First-principles data

Compound, System, Theory, Remark, Isotropic ⁵⁵Mn hyperfine coupling a [MHz], Axial ⁵⁵Mn hyperfine coupling b (A∥ = a + 2b) [MHz]
GaN, "complex formed by Mn incorporated on the Ga sublattice and Al incorporated on the Ga sublattice (Mn_{Ga}–Al_{Ga}), charge +1, spin 3/2, about C1 symmetry, nucleus: Mn with 4 N at 1.87 to 1.93 Å, part of the defect and with the most spin", r2SCAN on HSE06 geometries, "transition-metal guests' couplings missed their lab check; the orbital term is left out, and may be large", -67.5, -25.5